With PET-OMAD-S (machine-learned potential), we obtain for Ga2AlBAs4 [R3m] a volume of 20.4 Å³ per atom.

With DFT-PBEsol, we obtain for tetragonal HgNa2S4Si [I-42m] ([110] axis strained uniaxially by -4.5%) a volume of 23.4 Å³ per atom.

With GFN1-xTB (tight binding), we obtain for orthorhombic As3In5P2 [Imm2] a lowest optical phonon at the zone centre (negative if imaginary) of 21.79 cm⁻¹.

Calculations on tetragonal S2SeZn3 [I-4m2] (-1.5% biaxial strain parallel to (100)) with DFT-PBEsol yield an energy relative to the unstrained cell of 4.677 meV/atom and a mean in-plane stress, positive in tension of -2.100 GPa.